r²SCAN predicts that A15 Nb3Pt(111) (Pm-3n) (Pt termination above 3 Nb and, on the other side, 3 Nb termination above Pt) has a γ_avg of 2.58 J/m² and an isotropic part of the mean tensile surface stress of 2.0 N/m. r²SCAN predicts that the (310) facet of Y2VO4(PO4) (I-4m2) (O termination above O, YVO (out of YVO2) and O and, on the other side, O (out of YVO2) termination above O, O, YP and O) has a γ_avg of 0.84 J/m², a filled surface-state level above Ev of 0.50 eV and an isotropic part of the mean tensile surface stress of 1.4 N/m. r²SCAN predicts that intermetallic SrMgAu2Ga(101) (I-4m2) (Mg termination above Au and, on the other side, Sr termination above Ga) has a γ_avg of 0.89 J/m² and an isotropic part of the mean tensile surface stress of 0.5 N/m. r²SCAN+rVV10 predicts that Y6Bi2SbTe3(001) (C2/m) (Bi termination above Y and, on the other side, Y termination above Te) has a γ_avg of 1.21 J/m² and an isotropic part of the mean tensile surface stress of 0.9 N/m. r²SCAN predicts that T-Mg3Mn2Al18(100) (Mg (out of MgAl4) termination above 4 Al and, on the other side, 2 Al termination above 4 Al (out of MgAl4) and 2 Al) has a γ_avg of 1.04 J/m² and an isotropic part of the mean tensile surface stress of 2.2 N/m. r²SCAN gives intermetallic Ta7Fe6(10-11) (R-3m) (a half layer of Ta termination above 2 Fe and, on the other side, a half layer of Ta termination above Ta and Fe) a γ_avg of 2.98 J/m² and an isotropic part of the mean tensile surface stress of 2.5 N/m. r²SCAN+rVV10 gives the (110) surface of MgZnSn2As4 (I-4) (ending in ZnSnAs2 over As and, on the other side, ending in As over MgSn) a γ_avg of 0.77 J/m² and an isotropic part of the mean tensile surface stress of 0.6 N/m. r²SCAN gives the (001) facet of cerium molybdenum carbide (Ce2Mo2C3) (C2/m) (C termination above Ce and, on the other side, Ce termination above C) a γ_avg of 1.77 J/m² and an isotropic part of the mean tensile surface stress of 3.0 N/m. r²SCAN predicts that intermetallic Ho4NiGa12(110) (Im-3m) (a half layer of Ga termination above Ho2Ga2 and, on the other side, a half layer of Ga termination above 2 Ga and Ho2NiGa2) has a γ_avg of 1.24 J/m² and an isotropic part of the mean tensile surface stress of 0.8 N/m. r²SCAN gives intermetallic Ca5Zn2In(101) (I4/mcm) (Ca termination above Ca and Zn and, on the other side, Ca termination above Zn) a γ_avg of 0.73 J/m² and an isotropic part of the mean tensile surface stress of 0.5 N/m. r²SCAN predicts that the (31-3) facet of yttrium aluminum nitride (YAl3N4) (Cm) (N termination above YAl3N2) has a γ_avg of 1.22 J/m², an unoccupied surface-state depth (Ec − Ess) of 0.43 eV and an isotropic part of the mean tensile surface stress of 1.1 N/m. r²SCAN predicts that copper sesquioxide(110) (Cmmm) (O termination above O and 2 Cu and, on the other side, O termination above 2 Cu) has a γ_avg of 0.84 J/m² and an isotropic part of the mean tensile surface stress of 3.5 N/m. r²SCAN predicts that cadmium germanium diphosphide chalcopyrite(101) (a half layer of P termination above Cd) has a γ_avg of 0.81 J/m², an unoccupied surface-state depth (Ec − Ess) of 0.75 eV and an isotropic part of the mean tensile surface stress of 2.4 N/m. r²SCAN+rVV10 gives Tb16B4Br23(11-1) (C2/m) (Br termination above Tb, 2 Br (out of 3 Br) and Tb and, on the other side, Br (out of 3 Br) termination above Br, Br and Tb) a γ_avg of 0.40 J/m² and an isotropic part of the mean tensile surface stress of 0.0 N/m. r²SCAN gives the (001) surface of YZnSn2 (P4/nmm) (ending in 2 Sn over Y and, on the other side, ending in Y over Sn) a γ_avg of 1.01 J/m² and an isotropic part of the mean tensile surface stress of -0.2 N/m. r²SCAN gives the (11-21) facet of titanium ruthenium phosphide (TiRuP) (P-62m) (RuP termination above Ti and, on the other side, 2 P termination above 2 Ti) a γ_avg of 1.74 J/m² and an isotropic part of the mean tensile surface stress of 1.9 N/m.